Simulation summary

## γ-MoC [P-6m2], Sb substituting for Mo, 1 in 18
DFT (r2SCAN) results
substitutional energy: 5.9 eV

## Hg3STe2 [C2]
DFT (r2SCAN) results
formation enthalpy: -0.2 eV per atom

## As1 Sc5 Se5 [C2/m]
r²SCAN+D3(BJ)-ATM+SOC results
computed band-gap energy: 0.0 eV

## Ca2 Ge2 Pt1 [C2/m], neutral Ge_Pt, 30 atoms/cell
hybrid DFT (HSE06) results
DOS within ~0.4 eV of EF: 0.284 states/eV per atom

## Al3 Mn2 Si2 [Cm]
DFT (r2SCAN) results
mean atomic volume: 13 A^3/atom

## Cu1 Se2 (0001) [P63/mmc], slab thickness = 9.7 Å
hybrid DFT (HSE06) results
work function Φ: 6.4 eV

## M-type YTaO4, Br_O (3-fold site), substitution level 1/16
DFT (r2SCAN) results
remark: doubtful: differences from other cells or methods may come from unequal k-meshes, smearings or other settings
maximum site-projected spin moment: 0.255 μB

## Ge2 Mo2 Ru3 Si3 [P2/m], neutral v_Si (next to 2 Ge, 2 Mo, 6 Ru and 4 Si), 30-atom cell, chemical potentials of the pure elements
DFT (PBEsol) results
defect formation energy: 1.9 eV